Compound & Space group & Case & Functional & Remark & Result \\
\hline
diamond cubic Si & Fd-3m & Pt on Si's site next to Zn on Si's site, net spin 0 μB at charge 0 and 1 μB at charge -1 & HISS & such values missed their lab check & emission width at 0 K (electron capture at charge 0) 0.09 eV; emission width at 0 K (hole capture at charge -1) 0.10 eV \\
amorphous InGaZnO$_{4}$ with a low mass density of 5.53 g cm⁻³ & - & In atom (bonded to 6 O; 3.49 Å from the defect) at interstitial H (charge -1; as H on metal; nearest metals Zn at 1.6 Å, Ga at 2.0 Å, Zn at 3.0 Å, Zn at 3.1 Å and In at 3.2 Å) & DFT (r2SCAN) & not checked against measurements; a learned potential made the glass; usually not the lowest form at this charge; without the cell's charged background, about 0.2 eV higher per unit of positive charge; with the core hole its sign may differ & initial-state In 1s binding-energy shift (relative to its element's mean in the defect-free film) -0.12 eV; initial-state In 1s binding-energy shift (relative to the same atom without the defect) -0.02 eV \\
HfO$_{2}$ (Pca2₁) & - & (101) film at +1% biaxial strain, uniform polarization reversal with the polar and spacer layers swapping roles & DFT-PBEsol & not checked against measurements & switching barrier 76.8 meV per formula unit; spontaneous polarization (half the charge switched along c) 52.1 μC/cm² \\
the reaction CH2C(N)CH2O* + O* → CH2C(N)CHO* + OH* on Cu(111) & - & - & harmonic transition-state theory on optB88-vdW//rev-vdW-DF2 & the same calculation in rev-vdW-DF2 missed its lab check on barriers & log10 of the forward rate constant in s⁻¹ (200 °C, per site at unit coverages) 3.4; log10 of the forward rate constant in s⁻¹ (300 °C, per site at unit coverages) 5.1; log10 of the forward rate constant in s⁻¹ (400 °C, per site at unit coverages) 6.2; log10 of the backward rate constant in s⁻¹ (300 °C, per site at unit coverages) -1.2 \\
α-cristobalite SiO2(101) with 4.9 single silanols per nm² & - & reaction O-H* + SiH2I2 → O-SiHI2* + H2 (first ligand exchange), 1.63 nm² cell & r²SCAN+rVV10 & - & zero-point correction to the activation barrier (from the adsorbed state) -0.08 eV; zero-point correction to the transition-state energy (relative to the separated reactants) -0.07 eV; zero-point correction to the adsorption energy before reaction 0.01 eV; zero-point correction to the reaction energy (from the separated reactants to the separated products) -0.19 eV \\
the reaction cyclo[C(C(C)(CH2))CHCHC(CO)CHCH]* → cyclo[C(CC)CHCHC(CO)CHCH]* + CH2* on Ru(10-11) & - & - & harmonic transition-state theory on RPBE//rev-vdW-DF2 & - & log10 of the forward rate constant in s⁻¹ (200 °C) 3.4; log10 of the forward rate constant in s⁻¹ (300 °C) 5.1; log10 of the forward rate constant in s⁻¹ (400 °C) 6.4; log10 of the backward rate constant in s⁻¹ (300 °C, per site at unit coverages) 4.7 \\
hydroxylated ($\bar{1}$11) surface of monoclinic ZrO$_{2}$, with 4.5 bridging OH groups per nm² & - & bis(cyclopentadienyl)ruthenium adsorbed, 1.33 nm² cell & transition-state theory on ωB97M-V//r²SCAN+rVV10 & not checked against measurements & Arrhenius activation energy of molecular desorption (250 °C) 0.83 eV; log10 of the rate constant of molecular desorption in s⁻¹ (150 °C) 6.7; log10 of the rate constant of molecular desorption in s⁻¹ (250 °C) 8.6; log10 of the rate constant of molecular desorption in s⁻¹ (350 °C) 9.9; log10 of the rate constant of molecular desorption in s⁻¹ (450 °C) 10.8 \\
amorphous In-Ga-Zn oxide (In:Ga:Zn = 5:1:3) & - & Zn atom (bonded to 4 O at 1.92 to 1.99 Å), defect-free, quenched sample 4 & DFT (r2SCAN) & such values missed their lab check; a learned potential made the glass & quadrupole coupling C_Q of ⁶⁷Zn 16.7 MHz; field-gradient asymmetry η 0.54 \\
a-InGaZnO (In:Ga:Zn = 1:1:4) & - & O atom (of a hydroxyl; neighbours Zn at 1.98 Å (which has 4 O), In at 2.06 Å (5 O); H at 0.985 Å; 0.99 Å from the defect) at interstitial H (charge +1; as a hydroxyl; nearest metals Zn at 2.3 Å, Ga at 2.5 Å, Zn at 2.5 Å, In at 2.6 Å and Zn at 2.9 Å), 1 eV broadening, energy scale calibrated to ZnO's measured peak & LAK with a full core hole on r²SCAN geometries & not checked against measurements; a learned potential made the glass; includes a lasting rearrangement of the glass & peak cross-section of the O K-edge absorption (1st of 2 peaks) 0.92 Mb; peak cross-section of the O K-edge absorption (2nd of 2 peaks) 1.15 Mb \\
substitutional gallium impurity on a host site 2.3 Å below the stepped (321) face of molybdenum & - & - & RPBE on rescaled rev-vdW-DF2 geometries & the same calculation in rev-vdW-DF2 missed its lab check on pure metals & substitution energy (Ga taken from gaseous GaH3 minus 3/2 H2, Mo returned to solid Mo) -1.04 eV; segregation energy (from the like site 4.0 Å deep, negative if this site is favored) 0.12 eV \\
Rh(CH$_{2}$CHCH)(CO)$_{2}$* on Al/Rh-terminated RhAl(110) & - & - & rev-vdW-DF2 & - & net Bader charge on the adsorbate -1.04 e; work function change on adsorption (one adsorbate per 1.01 nm²) -0.05 eV; highest harmonic wavenumber of the adsorbate 3098 cm-1 \\
cubic Y2O3 & Ia-3 & C on Y's site, on the 24d site with 6 O neighbours at a mean 2.28 Å & DD-RSH-CAM & - & distance from the C atom to its nearest neighbour, O (charge +1) 1.26 Å; displacement of the C atom from the lattice site (charge +1) 1.27 Å; distance from the C atom to its nearest neighbour, O (charge -1) 1.29 Å; displacement of the C atom from the lattice site (charge -1) 1.79 Å; distance from the C atom to its nearest neighbour, O (charge -2) 1.38 Å; displacement of the C atom from the lattice site (charge -2) 1.97 Å \\
bare Ru(0001) vs. a-SiO$_{2}$ (4.1 OH/nm²) & - & initial uptake of tricarbonyl(trimethylenemethane)ruthenium after the inhibitor benzotriazole (100 Pa; a full layer wherever it stays), precursor at 10 Pa & transition-state theory on optB88-vdW//r²SCAN+rVV10 (no better than guessing on published processes) & r2SCAN+rVV10 missed its lab check on sticking probabilities; first steps on ideal surfaces, not a film's selectivity; one patch of a glass that a learned potential made; the reference surface relaxed to a lower form; the slab has a lower form; this approach missed its lab check on selectivity; uptake on Ru(0001) is rough; uptake on SiO2 is rough & log10 of the uptake rate on Ru(0001) over that on SiO2 (150 °C) 4.6; log10 of the uptake rate on Ru(0001) over that on SiO2 (250 °C) 7.6; log10 of the uptake rate on Ru(0001) over that on SiO2 (350 °C) 7.2 \\
clean RuAl(110) & - & surface Ru atom (bonded to 6 Al and 4 Ru, and to Cl of the adsorbate; 0.1 Å above the adsorbate-free surface's top heavy atom; one of 2 alike) beside intact adsorbed SiMeCl3, coverage 1.00 per nm² & PBEsol ΔSCF on r²SCAN+rVV10 geometries & its lab check passed, but had no case like this; its calibration, in a metal, may not carry over; at best metastable, as a reacted form is lower & core-level Ru 3d5/2 binding energy (from the Fermi level, calibrated to one measured line) 278.69 eV \\
amorphous In-Ga oxide (In:Ga = 1:1) & - & O atom (bonded to 2 In and 1 Ga; 3.96 Å from the defect) at interstitial H (charge +1; as a hydroxyl; nearest metals In at 2.6 Å, Ga at 2.8 Å, In at 2.8 Å, Ga at 3.0 Å and Ga at 3.0 Å) & DFT (r2SCAN) & not checked against measurements; a learned potential made the glass; without the cell's charged background, about 0.2 eV higher per unit of positive charge; with the core hole its sign may differ & initial-state O 1s binding-energy shift (relative to its element's mean in the defect-free film) -0.12 eV; initial-state O 1s binding-energy shift (relative to the same atom without the defect) 0.06 eV \\
4H-SiC & P6$_{3}$mc, #186 & N in an interstitial position complexed with N on the C site, 4H polytype, charge +1, spin 1/2, on the quasi-cubic site of C, about Cs symmetry & PBEsol on HSE06 geometries & - & net spin on all the C atoms 0.76 electrons; net spin on all the N atoms 0.09 electrons; net spin on all the Si atoms 0.15 electrons \\
gas-phase reaction Hf(CH3)2Cp2 + cyclo[NHSiH2NHSiH2] → Hf(NHSiH2NHSiH2(cyclo[CHCHCHCHCH]))(CH3)2Cp & - & second reactant: a molecular model of a silazane ring of two Si; surface modeled: silicon nitride & PBE0-D3(BJ)//ωB97X-D3(BJ) & not checked against measurements; another of the model's groups binds in the highest saddle, which may lie too low; a structure keeps a stray imaginary mode; part of the path wasn't followed, so the barrier may be higher & activation enthalpy at 298 K (from separated reactants, singlet path) 73.2 kJ/mol \\
CaSi & Cmcm, #63 & Ca interstitial & RPBE + dilute-defect thermodynamics & not checked against measurements & effective formation energy at low temperature (stoichiometric crystal) 3.78 eV \\
amorphous InGa$_{3}$Zn$_{2}$O$_{8}$ capped with amorphous HfO$_{2}$ & - & Hf atom (bonded to 6 O at 2.01 to 2.50 Å; 5.6 Å into the amorphous HfO2 from the interface) in a stack & hybrid DFT (HSE06) & one small model of the interface & intrinsic-atomic-orbital (IAO) charge of Hf (ground state) 1.51 e \\
CoSi$_{2}$ & Fm$\bar{3}$m, #225 & O substituting for Si in an off-center position & RPBE & not checked against measurements & formation energy relative to that of O's most stable site (extreme Co-rich limit, where a native defect costs no energy) 1.22 eV; formation energy relative to that of O's most stable site (extreme Si-rich limit, where a native defect costs no energy) 2.41 eV; formation energy relative to that of O's most stable site (chemical potentials midway between their two extremes) 1.73 eV \\
CoCl$_{2}$_ads + BH$_{2}$_ads → CoCl_ads + BH$_{2}$Cl_ads over Co(0001) & - & - & optB88-vdW//rev-vdW-DF2 & the same calculation in rev-vdW-DF2 missed its lab check; the saddle is only one stage's, and another may be higher; DFT didn't follow the whole path & activation barrier from the separately adsorbed reactants 0.54 eV \\